{"compound": "cubic ordered Mg0.75Cd0.25Te", "space_group": "No. 215", "system": "Mo_i, an ordered alloy", "method": "DD-RSH-CAM", "remark": "a lower state may be missing; the guest may have taken a host atom's site; a further charge may be stable; this method missed its lab check", "minimum stable charge state [e]": -1}
{"compound": "monoclinic Al7BN8", "space_group": "No. 8", "system": "Co_B, an ordered alloy", "method": "r2SCAN with HSE06 band edges", "remark": "the carriers may be the host's own; a charge may not be stable; this method missed its lab check", "minimum stable charge state [e]": -2}
{"compound": "ordered Hf0.5Zr0.5O2", "space_group": "No. 4", "system": "Rh_Hf, an ordered alloy", "method": "DD-RSH-CAM", "remark": "a further charge may be stable", "minimum stable charge state [e]": -5}